Calculated properties

According to r2SCAN+rVV10 with HSE06 band edges, the Mg_Sn defect in tetragonal Mg2SnSiAs4 [#82] (under the most favorable growth conditions for the defect) (remark: further charges may be stable) has a formation energy with Fermi level at valence band top (charge -1) of 2.33 eV and a formation energy with Fermi level at valence band top (charge -2) of 3.09 eV.
According to HSE06, the (10-10) surface of ZnMnSnF6 [P-31c] (ending in Zn (out of ZnMn) over half a plane of F, half a plane of F, Mn (out of ZnMn) and Sn2F4, from the bulk band edges) has an ionization potential of 6.76 eV.
According to r2SCAN with HSE06 band edges, the Sr_Ti defect in monoclinic Sr2TiO(PO4)2 [#9] has a unpaired electrons (charge +3) of 1, a unpaired electrons (charge +2) of 0.00, a unpaired electrons (charge 0) of 0.00, a unpaired electrons (charge -1) of 1 and a unpaired electrons (charge -2) of 0.00.
At the r2SCAN+U level, βII-lithium manganese silicate(120) surface (Li termination above MnO, O and LiO) shows a moment within spheres of topmost atoms (Mn) of 3.96 μB.
According to r2SCAN, the (011) surface of ScFe6Ga6 [Immm] (ending in half a plane of Fe over Ga) has a work function of 4.22 eV.
According to r2SCAN, orthorhombic CuSi2P3(011) surface [#44] (Cu termination above P) has a work function of 5.21 eV.
According to r2SCAN, a (010) slab of orthorhombic silver selenate (Ag2SeO4) [#70] (2 O termination above Ag) has a calculated gap at face of 0.91 eV.
According to r2SCAN, the neutral V_Sc defect in orthorhombic Sc2Ni2Si3 [#63] (Wyckoff position 4c at (0, 0.05, 0.25), Sc-rich limit) has a unrelaxed formation energy of 3.73 eV and a change of net moment of 0.0 μB.